Crystal, Symmetry, Case, Method, Remark, Result
monoclinic ZrO2, P21/c, "Nb on Zr's site next to interstitial F, charge -2, spin 1, about C1 symmetry, nucleus: Nb with 7 O at 2.07 to 2.35 Å, part of the defect and with the most spin", HSE06, not checked against measurements, CQ(⁹³Nb) -60.8 MHz; η_EFG 0.56
monoclinic HfO2, P2_1/c, "(Nb_Hf + F_O) complex, charge +1, spin 1/2, on the O site with 3 Hf at a mean 2.08 Å, about C1 symmetry, nucleus: Nb with 6 O at 1.99 to 2.21 Å and 1 F at 2.22 Å, part of the defect and with the most spin", r2SCAN on HSE06 geometries, not checked against measurements, CQ(⁹³Nb) 92.0 MHz
monoclinic Ga2O3, -, "Nb_Ga center, charge +1, spin 1/2, on the Ga site with 6 O at a mean 2.00 Å, about Cs symmetry, nucleus: Nb with 6 O at 1.97 to 2.14 Å, part of the defect and with the most spin", r2SCAN on HSE06 geometries, not checked against measurements, CQ(⁹³Nb) 48.6 MHz